We ran r2SCAN+rVV10 on P2/c InTaO4(110) on Ia-3 Gd2O3(110) and found that its work of interfacial separation is 2.74 J/m2, its minimum interfacial distance is 1.96 Å and its dipole potential step across the interface is 2.01 eV.

When the Ru(0001)/rock salt-structured MgO(001) interface is calculated with r2SCAN+rVV10, the interfacial separation is 2.61 Å.

We ran r2SCAN with hybrid band edges on a-Hf0.7Ga0.3O1.85 deposited on SiGe3 (remark: a learned potential made the glass; this method failed its lab check) and found that its conduction band offset (CBO, the insulator minus the semiconductor) is 1.971 eV and its valence band offset (VBO, barrier for holes from the semiconductor into the insulator) is 3.18 eV.

When MoB on Si(110) is calculated with r2SCAN with HSE06 band edges (remark: this method failed its lab check), the n-type SBH is 0.48 eV and the p-type SBH is 0.64 eV.

When Pm-3m Sr3SnO(100) on P42/nmc HfO2(001) is calculated with r2SCAN+rVV10 with HSE06 band edges (remark: this method failed a lab check: a barrier's change between two metals on one substrate), the n-type SBH is 1.47 eV and the p-type SBH is 4.83 eV.

We ran r2SCAN+rVV10 on fcc Pd(111) covered by tetragonal HfO2(101) (remark: an idealized interface; this method failed its lab check) and found that its inverse interfacial capacitance density in the optical limit is 0.1 m²/F and its excess equivalent oxide thickness Δteq at fixed ionic positions is 0.0 Å.

We ran r2SCAN with hybrid band edges on a-Be0.6Y0.4O1.2 deposited on GaN (remark: a learned potential made the glass; this method failed a lab check: barrier for electrons) and found that its conduction band offset (CBO, the insulator minus the semiconductor) is 2.047 eV.

We ran dielectric-dependent PBE0 on amorphous Si0.9B0.1O1.95 on SiGe (remark: a learned potential made the glass; this method failed its lab check) and found that its computed energy gap of the insulator is 10.020 eV.

We ran r2SCAN+rVV10 with HSE06 band edges on the Tl(0001)/B-type pentoxide-structured Ta2O5(100) interface and found that its n-type SBH is 0.40 eV.

When tetragonal AlGaAs2(100) [zincblende (110)] covered by D03 Fe3Al(110) is calculated with r2SCAN+rVV10 (remark: this method failed a lab check: work of separation), the work of interfacial separation is 2.30 J/m2.

When Au(001) on ScB2(10−11) (aluminium diboride structure) is calculated with r2SCAN+rVV10, the work of separation (WoS) is 2.96 J/m2, the min(W_sep, 2γ_metal) is 2.79 J/m2, the wetting angle is 0 ° and the interfacial separation is 2.00 Å.

When the In0.75Ga0.25As0.875P0.125/In0.25Al0.0625Ga0.6875As heterojunction, strained to InP (001) is calculated with HSE06 with spin–orbit coupling, the CBO (second layer relative to the first layer) is 0.197 eV, the VBO (first layer relative to the second layer) is -0.040 eV, the computed Eg(first layer) is 0.565 eV and the computed Eg(second layer) is 0.722 eV.

When cubic LaRh2(111) covered by tetragonal MoSi2(110) is calculated with r2SCAN+rVV10, the work of interfacial separation is 3.17 J/m2, the minimum interfacial distance is 2.34 Å and the Φ(film) − Φ(substrate) is 1.17 eV.

When P4/nmm ZrSiSe(001) on P42/mnm SnO2(100) is calculated with r2SCAN+rVV10 with HSE06 band edges (remark: this method failed a lab check: a barrier's change between two metals on one substrate), the n-type SBH is -0.30 eV and the p-type SBH is 3.15 eV.

We ran r2SCAN+rVV10 on I4/m Nb5Te4(100) on Cm AlGa3N4(010) [wurtzite (11-20)] (remark: this method failed a lab check: work of separation) and found that its work of interfacial separation is 0.22 J/m2.

When Al on ZnO(000-1) is calculated with r2SCAN with HSE06 band edges (remark: this method failed its lab check), the n-type SBH is -0.40 eV and the p-type SBH is 2.90 eV. In experiments on Al on ZnO, the Schottky barrier for electrons is 0 eV (single crystal, nonpolar face, vacuum-cleaved).

We ran r2SCAN with HSE06 band edges on RhGa on AlGaN2(0001) (remark: this method failed its lab check) and found that its n-type SBH is 1.40 eV and its p-type SBH is 2.78 eV.

When Re3Mo/a-SiO2 is calculated with r²SCAN (remark: a learned potential made the glass), the EWF is 4.105 eV and the metal work function after separation from the dielectric is 4.022 eV.

When the tetragonal CdSnP2(100)/tetragonal InGaAs2(001) [zincblende (100)] interface, lattice match 3 is calculated with HSE06 (remark: not checked against measurements), the VBO (film relative to the substrate) is -0.38 eV and the CBO (film relative to the substrate) is 0.24 eV.

When Im-3m Nb(110) on Pmmn CrSBr(001) is calculated with r2SCAN+rVV10 (remark: this method failed a lab check: work of separation), the work of interfacial separation is 0.81 J/m2.

We ran r²SCAN on Sr on BeTe(001) and found that its specific interfacial energy is -2.33 J/m2.

When crystalline PdRu on amorphous HfSiO4 with 4.5 O/nm² between them is calculated with r2SCAN with HSE06 band edges (remark: a learned potential made the glass; doubtful), the p-type SBH is 3.122 eV.

We ran r2SCAN+rVV10 with HSE06 band edges on Ru(0001) on LaInO3(100) (orthorhombic perovskite structure) and found that its n-type SBH is 1.48 eV.

We ran r2SCAN+rVV10 on 2L-TaNiTe5 (remark: this method failed a lab check: work of separation) and found that its interlayer separation energy is 0.35 J/m2.

We ran r2SCAN+rVV10 with HSE06 band edges on pyrochlore Bi2Ru2O7(111) deposited on hexagonal Si3N4(0001) (remark: this method failed a lab check: a barrier's change between two metals on one substrate) and found that its n-type SBH is 5.06 eV and its p-type SBH is 0.73 eV.

We ran r2SCAN with hybrid band edges on amorphous P0.8Sc0.2O2.3 on InP (remark: a learned potential made the glass; this method failed its lab check) and found that its conduction band offset (CBO, the insulator minus the semiconductor) is 4.974 eV and its valence band offset (VBO, barrier for holes from the semiconductor into the insulator) is 2.552 eV.

When TiN(001)/Si(001) interface with Sb substituted for Si (0.67·10¹⁴ at./cm²) is calculated with r²SCAN (remark: a nearly equal site gives another shift; an idealized interface; this method failed its lab check), the dopant-induced shift of the electron Schottky barrier is -0.10 eV.

We ran r2SCAN+rVV10 on rhombohedral ZnTiO3(10-14) covered by cubic CdS(110) and found that its work of interfacial separation is 0.71 J/m2, its minimum interfacial distance is 2.21 Å and its dipole potential step across the interface is -0.26 eV.

When L21 Co2MnSn(110) covered by tetragonal V8N(100) is calculated with r2SCAN+rVV10, the work of interfacial separation is 5.15 J/m2 and the minimum interfacial distance is 2.48 Å.

When P6422 TaSi2(0001) on R-3 ZnSnF6(01-12) is calculated with r2SCAN+rVV10 (remark: this method failed a lab check: work of separation), the work of interfacial separation is 1.19 J/m2.

When a-Si0.8Hf0.2O2 deposited on 4H-SiC is calculated with r2SCAN with hybrid band edges (remark: a learned potential made the glass), the valence band offset (VBO, barrier for holes from the semiconductor into the insulator) is 3.419 eV.

We ran r2SCAN with HSE06 band edges on Ir3Sr/a-SiO2 (remark: a learned potential made the glass; doubtful) and found that its p-type SBH is 6.16 eV.